Calculated properties

When an O atom (bonded to 3 Zr at 2.06 to 2.21 Å; 4.3 Å into the amorphous ZrO2 from the electrode's outer plane) in a stack of amorphous ZrO2 between TiN(001) electrodes is calculated with r²SCAN (remark: one small model of the interface; the stack has a lower, rebuilt form), the topological (Bader) charge of O in the ground state is -1.35 e and the number of screening electrons drawn onto the core-hole atom in states within roughly 1 eV of the Fermi energy is 0.00.
When the gas-phase reaction Fe(acnac)3 → Fe(acnac)2 + acnac (acnac: 4-methylamino-3-penten-2-onato) is calculated with a collision-limit estimate on r²SCAN-D4//PBE0-D3(BJ) (remark: not checked against measurements; the functionals disagree widely; a ground state's spin is unsure), the upper-limit estimate of log10(k∞ / s⁻¹) at T = 200 °C is -0.1, the upper-limit estimate of log10(k∞ / s⁻¹) at T = 300 °C is 4.0 and the upper-limit estimate of log10(k∞ / s⁻¹) at T = 400 °C is 6.9.
We ran r²SCAN on a freestanding (100) thin film (t = 0.54 nm) of cubic Cu (copper) (#225) (at 300 K, for charge transport in the [001] direction in a slab of 3 atomic planes) (remark: not checked against measurements) and found that its G_ball/W (ΔEF = -0.2 eV) is 8.27 G₀/nm, its G_ball/W (ΔEF = -0.1 eV) is 8.19 G₀/nm, its G_ball/W (ΔEF = +0.1 eV) is 8.38 G₀/nm and its G_ball/W (ΔEF = +0.2 eV) is 8.44 G₀/nm.
We ran transition-state theory on optB88-vdW//r²SCAN+rVV10 on the reaction Ru(EtCp)2 → C14H17Ru* + H* (by C-H scission; Ru(EtCp)2 = bis(ethylcyclopentadienyl)ruthenium) at a full inhibitor layer of butanal (bound by butanal → C4H7O* + ½ H2; 5.9 per nm²), less one molecule per cell, on clean (110) surface of molybdenum (surface cell area 1.54 nm², p = 10 Pa) (remark: not checked against measurements; assumes that the H is carried off; with estimated vibrations) and found that its log10 of the site-normalised net rate (s⁻¹) at 150 °C, parallel reactions not considered is -12.3, its log10 of the site-normalised net rate (s⁻¹) at 250 °C, parallel reactions not considered is -10.3 and its log10 of the site-normalised net rate (s⁻¹) at 350 °C, parallel reactions not considered is -8.8.
When the point defect W_Al in wurtzite aluminium nitride (#186) (lowest-energy configuration for each charge state) is calculated with HSE06 (remark: not checked against measurements), the (2+/3+) charge transition level above the VBM is 1.62 eV, the pressure coefficient of the (+3/+2) charge transition level with respect to the valence band edge is -10 meV/GPa and the d[EC − ε(+3/+2)]/dP is 53 meV/GPa.
We ran ωB97X-D3(BJ) on gaseous GaOBr⁻ (doublet, anion of: bromooxogallium) and found that its zero-point vibrational energy is 0.069 eV.
When the reaction Zn(C2H5)F* → Zn(C2H5)* + F* on W(110) is calculated with rev-vdW-DF2 (remark: this method missed its lab check; an adsorbate has partly split; no saddle, as the path falls straight to the products; the top lies below the separated reactants or products), the forward barrier on the proposed reaction coordinate, measured from the adsorbed reactant is -0.03 eV.
When the isolated neutral O–Kr diatomic system (lowest electronic state found, relative to the separated-atom limit) is calculated with scalar-relativistic PBE0 (remark: not checked against measurements), the E_int at R = 0.15 Å is 9609.2 eV, the E_int at R = 0.2 Å is 5566.4 eV, the E_int at R = 0.25 Å is 3592.5 eV, the E_int at R = 0.3 Å is 2382.5 eV, the E_int at R = 0.35 Å is 1624.3 eV and the E_int at R = 0.4 Å is 1141.2 eV.
We ran HISS on Cl on O's site in amorphous In-Ga-Zn oxide (In:Ga:Zn = 5:1:6) (at an O site originally bonded to Zn at 1.90 Å, Zn at 1.93 Å, In at 2.09 Å) (remark: a learned potential made the glass; not checked against measurements; one site in one model; includes a lasting rearrangement of the glass) and found that its reaction energy for filling the oxygen vacancy with ½Cl2 (charge state 0 → +1, Fermi level at the CBM, negative if favorable) is -2.17 eV and its reaction energy for filling the oxygen vacancy with ½Cl2 (charge state +2 → +1, Fermi level at the CBM, negative if favorable) is -2.45 eV.
When P42/nmc tetragonal Hf0.5Zr0.5O2 containing 6.25% scandium and 6.25% tantalum on the metal sites (zero pressure, one Hf14Zr14Sc2Ta2O64 SQS) is calculated with PBEsol (remark: not checked against measurements), the smallest of the three pseudocubic lattice parameters is 5.050 Å, the pseudocubic lattice parameter bpc, with apc ≤ bpc ≤ cpc is 5.053 Å and the pseudocubic long-axis length is 5.173 Å.
We ran HSE06-D3(BJ)//r²SCAN+rVV10 on the reaction Ga* + 3 F* + 3 SiCl4(g) → Ga vacancy + GaCl3(g) + 3 SiFCl3(g) at a top Ga atom (originally bonded to 5 F) on GaF3(01-12) at its fivefold site (cell area 2.01 nm²) (remark: r2SCAN+rVV10 missed its lab check on which materials etch) and found that its total reaction energy per atom removed is 1.58 eV.
When the aqueous reaction between the OH⁻ anion and SiHF2-H that breaks the Si–H bond (3 additional explicit water molecules, 1 M etchant, associative mechanism) is calculated with ωB97M-V/SMD//B3LYP-D4 (remark: this method missed its lab check), the ΔEel(separated reactants → reactant complex) is -19.5 kJ/mol, the electronic energy ΔE of the first intermediate (an adduct) with the separated reactants as zero is -128.5 kJ/mol, the electronic energy of TS2 (Si-H bond cleavage) relative to the separated reactants is -41.1 kJ/mol, the ΔE_elec of INT2 (bond broken, new group on the center) vs. separated reactants is -43.1 kJ/mol and the electronic energy of the post-reaction complex with respect to the separated reactants is -197.4 kJ/mol.
We ran ωB97M-V/SMD//B3LYP-D4 with no outer waters on [Ga(HO2)2(H2O)4]⁺ in aqueous solution (octahedral, singlet, ligand bound by 2 O, protonated at O ×2; ligand, in any protonation state: peroxide) and found that its HOMO energy level (E_HOMO) is -10.053 eV, its lowest unoccupied molecular orbital (LUMO) energy (state may be diffuse) is 0.440 eV, its ΔE_solv (continuum model) is -376.4 kJ/mol and its total dipole moment (COM origin) is 4.26 D.
When the reaction Si-O + HF → Si-F + H-O of one molecule with one Si-O bond in amorphous SiOCN with 11% H (modelled as Si40O40N18C10H14) (at one 1.66 Å bond picked as typical, with the attacked Si bonded to 2 O, 1 N and 1 C, and the leaving O to 2 Si at an angle of 120° to the bond, with the molecule beside it, before it reacts) is calculated with r²SCAN+rVV10 (remark: the glass is a bond-switching model), the QTAIM charge of the attacked Si center is 3.07 e, the leaving O Bader charge is -1.63 e, the atoms-in-molecules (AIM) net charge of the molecule's fluorine is -0.81 e and the q_Bader(transferred H) is 0.76 e.
We ran PBEsol on HSE06 geometries on the point defect B_Hf in monoclinic hafnium(IV) oxide (charge 0, spin 1/2, about C1 symmetry, nucleus: Hf with 7 O at 2.03 to 2.25 Å, 4.22 Å from the atom with the most spin) and found that its spin-up minus spin-down electron count in the atom's Voronoi cell is 0.009 electrons.
We ran LAK on r²SCAN geometries on an O atom (bonded to 1 In and 2 Zn; 3.85 Å from the defect) at interstitial H (charge -1; as H on metal; nearest metals Zn at 1.6 Å, Ga at 2.4 Å, Ga at 2.6 Å, Zn at 3.3 Å and Zn at 3.4 Å) in a-InGaZnO4 cooled at a rate of 270 × 10¹² K/s (remark: such values missed their lab check; a learned potential made the glass; usually not the lowest form at this charge; includes a lasting rearrangement of the glass) and found that its nuclear quadrupole coupling constant C_Q of ¹⁷O is 4.24 MHz.